First-principles data

According to PBEsol, Cu2HfSSe2 (space group C2/m, No. 12) has a vt (polycrystal) of 1.898 km s⁻¹ and a Debye temperature ΘD from the average sound velocity of 234.9 K. According to PET-OMat-S (machine-learned potential), Al5N4P (space group Imm2, No. 44) has a vt (polycrystal) of 5.654 km s⁻¹ and a Debye temperature ΘD from the average sound velocity of 812.7 K.